{"formula": "freestanding HfO2 membrane with (011) faces and 8 cation layers, derived from the polar oIII polymorph (Pca2_1)", "case": "polar c axis, Cl⁻ adsorption on the positive face and H⁺ adsorption on the negative face, 1 of each per 37 Å² surface cell", "xc": "r²SCAN+rVV10", "remark": "not checked against measurements", "relative change in interlayer spacing from the bulk value for cation layers 7 and 8 (layer 1 at the positive face of the polarisation) [%]": -9.8}
{"formula": "a free-standing (-101) film of 16 cation layers cut from monoclinic (P21/c) ZrO2", "case": "bare", "xc": "r²SCAN+rVV10", "remark": "this method missed its lab check", "percent change in the distance between cation planes 7 and 8 with respect to the bulk (counting inward from each surface and averaging the two) [%]": 0.0, "percent change in the distance between cation planes 8 and 9 with respect to the bulk (counting inward from each surface and averaging the two) [%]": 0.0}
{"formula": "a free-standing (110) film of 12 cation layers cut from monoclinic (P21/c) Hf0.5Zr0.5O2", "case": "Hf and Zr in alternate planes, bare", "xc": "r²SCAN+rVV10", "remark": "this method missed its lab check", "(d_7,8 − d_bulk)/d_bulk for cation planes numbered from the face with higher E_vac [%]": -1.1, "(d_8,9 − d_bulk)/d_bulk for cation planes numbered from the face with higher E_vac [%]": 1.6, "(d_9,10 − d_bulk)/d_bulk for cation planes numbered from the face with higher E_vac [%]": -4.3, "(d_10,11 − d_bulk)/d_bulk for cation planes numbered from the face with higher E_vac [%]": 6.9, "(d_11,12 − d_bulk)/d_bulk for cation planes numbered from the face with higher E_vac [%]": -15.9}